| crystal | symmetry | case | functional | remark | top optical phonon [cm-1] |
|---|---|---|---|---|---|
| CsScCdBr6 | P312 | - | HSE06 | without LO-TO splitting | 254 |
| chalcopyrite InAgS2 | I-42d, #122 | -1% strain applied along the [100] axis | HSE06 | without LO-TO splitting | 331 |